Computed values

As measured, Pb3O2(SO4) (P21/m) has a density of 7.63 g/cm³ (β, monoclinic, calculated from X-ray cell) and a formation enthalpy of -1373.1 kJ/mol (298 K). When Pb$_3$O$_2$(SO$_4$) (P2$_1$/m) is calculated with r²SCAN+rVV10, the E_above_hull is 4 meV atom⁻¹, the cohesive energy (E$_{coh}$) is 4.45 eV atom⁻¹, the density is 7.77 g/cm^3 and the E$_{form}$ (SOC) is -1.423 eV atom⁻¹.